Calculated properties

Q: What does r²SCAN, with a whole hole give for NiGa2 (I4/mmm) (element: Ni, hole: whole)?
A: The first inflection of the Ni K edge with a whole hole is 8341.0 eV, the first peak of the Ni K edge with a whole hole is 8358.6 eV, the cross-section at the first peak of the Ni K edge with a whole hole is 0.027 Mb and the tallest peak of the Ni K edge with a whole hole is 8358.6 eV.